DFT results

When N_O in a-InGaZnO4 (cooling rate 3 K/ps) is calculated with r²SCAN (remark: a learned potential made the glass; not checked against measurements, and a related check on crystals missed; a single hole may be bound too weakly), the standard deviation over sites of the effective correlation energy U is 0.42 eV.